free-standing 1T-HfS2 monolayer with W at the Hf site was studied in HSE06 (remark: r2SCAN+rVV10 and HSE06 give different structures; such sites, shapes and spins missed their lab check), where its nearest-neighbor W–S distance in charge state +1 equals 2.27 angstrom and its q_Bader(W), charge state +1 equals 1.92 e.